DFT results

Ga3AlN3P [R3m], -1% biaxial strain in the (0001) plane by PBEsol+SOC (remark: doubtful: the gap is so narrow that the bands may be crossed or inverted) => computed energy band gap 0.14 eV